Calculated properties

Calculations on substitutional Br in Ru (elemental ruthenium) [P6<sub>3</sub>/mmc, No. 194] with r2SCAN + defect scattering theory yield a Tr(Δρ<sub>0</sub>)/(3c) (c → 0) of 10.6 μΩ cm per at.%, a dilute-limit defect resistivity per at.% for current along a of 11.4 μΩ cm per at.% and a specific residual resistivity along the c axis (dilute limit) of 8.92 μΩ cm per at.%.

Calculations on AsEt3 adsorbed on hydroxylated α-Al2O3(0001), with 15.3 bridging OH per nm² (coverage 0.73 × 10¹⁴ cm⁻², molecular state) with HSE06-D3//r2SCAN+rVV10 (remark: not checked against measurements) yield an adsorption energy, defined as E(adsorbate/surface) − E(surface) − E(free adsorbate) of -0.86 eV.